DFT results

DFT (r2SCAN) predicts that CuScO3 (Pnma, no. 62) (start: r²SCAN) has an Eg (r2SCAN starting point of G0W0) of 1.11 eV.